[HSE06+D3] rhombohedral NbHfN₃ (#148): V/N = 11.7 A^3/atom
[r2SCAN] tetragonal beryllium carbonate (#91): V/N = 10.1 A^3/atom
[r2SCAN] tetragonal Rh₂Fe₃ (#139): V/N = 13.1 A^3/atom
[r2SCAN] monoclinic ordered CsHg₀.₇₅Zn₀.₂₅In₀.₅Al₀.₅Te₃ (#15): V/N = 39.6 A^3/atom
[r2SCAN] tetragonal Au₃Pd₄Mg (#139): V/N = 16.0 A^3/atom
[r2SCAN] orthorhombic Rh₂Li₂H₃ (#65): V/N = 8.2 A^3/atom
[r2SCAN+D4] monoclinic Bi₂Ge₄Te₅Se₂ (#8): V/N = 29.2 A^3/atom
[r2SCAN+rVV10] monoclinic ordered AuSbTe₀.₅Se₀.₅ (#9): V/N = 26.0 A^3/atom
[r2SCAN] cubic Cr₃V₃Ge₂ (#230): V/N = 12.6 A^3/atom
[r2SCAN] tetragonal RhSc₆N₄ (#139): V/N = 13.4 A^3/atom
[r2SCAN] orthorhombic GaPb₂SbSe₅ (#62): V/N = 29.3 A^3/atom
[PBEsol] Sn3Ge (Pmn21): V/N = 31.6 A^3/atom
[HSE06] rhombohedral Mo₂Rb₃N₅ (#167): V/N = 21.8 A^3/atom
[r2SCAN+rVV10] trigonal WB₂S₄ (#156): V/N = 15.6 A^3/atom
[r2SCAN] triclinic Y₄Si₃H₄Br₄F₁₀ (#2): V/N = 18.1 A^3/atom
[r2SCAN] monoclinic In₄RaS₇ (#7): V/N = 28.1 A^3/atom